Simulation summary

formula & symmetry & functional & reflectance (450 nm) [%] & reflectance (550 nm) [%] & reflectance (633 nm) [%] & reflectance (650 nm) [%] \\
\hline
ZrTi3Fe4 & P4/mmm & r2SCAN meta-GGA & 49 & 49 & 50 & 50 \\
orthorhombic Al$_5$IrSc$_6$ & Cmmm & r2SCAN meta-GGA & 52 & 57 & 59 & 59 \\
hexagonal Zn$_3$AgCuLa & P-6m2 & r2SCAN meta-GGA & 59 & 62 & 58 & 60 \\
orthorhombic PdV$_3$ & Cmmm & r2SCAN meta-GGA & 56 & 60 & 61 & 61 \\
HfZn3 & Cmcm & r2SCAN meta-GGA & 50 & 54 & 56 & 56 \\
orthorhombic AlGaAu$_3$ & Pmmn & r2SCAN meta-GGA & 66 & 71 & 71 & 71 \\
CuAgIn & Ima2 & r2SCAN meta-GGA & 76 & 75 & 75 & 75 \\
tetragonal Al$_4$Ta & I4/m & r2SCAN meta-GGA & 60 & 57 & 56 & 56 \\
orthorhombic La$_4$SiN$_2$ & Cmcm & r2SCAN meta-GGA & 40 & 37 & 44 & 45 \\
hexagonal Zn$_4$PdZr & P6/mmm & r2SCAN meta-GGA & 46 & 53 & 51 & 51 \\
cubic CdNi$_4$Pu & F-43m & r2SCAN meta-GGA & 50 & 56 & 58 & 58 \\
tetragonal AlPtZr$_4$ & I422 & r2SCAN meta-GGA & 55 & 56 & 61 & 62 \\